Crystal, Symmetry, Case, Method, Surface energy [J/m2]
Pt3Si, Pnma, "(011) surface, ending in Pt over PtSi", r2SCAN, 1.5
β′-Mg9Si5, -, "(10-10) surface plane, terminated by a half-occupied layer of Si, with 3 Mg beneath", r2SCAN, 1.1
triclinic rubidium niobate, -, "(01-1) surface plane, terminated by a half-occupied layer of Rb, with O beneath", r2SCAN, 0.3
AlScN2, Pmc2_1, "(010) surface plane, ScN-terminated, with Al beneath", r2SCAN, 1.8
AuGdBaSe3, Cmcm, "(011) surface plane, Au-terminated, with Se beneath", r2SCAN+rVV10, 0.6
Pt8Mn, I4/mmm, "(301) surface plane, Pt8Mn-terminated, with Pt8Mn beneath", r2SCAN, 1.7
Mn2ZnF6, P4_2/mnm, "(100) surface plane, terminated by 3 F, with ZnMn2 beneath", r2SCAN+U, 0.6
Ag4CaSb2, R-3m, "(10-11) surface plane, terminated by a half-occupied layer of Ca, with Ag beneath", r2SCAN, 0.8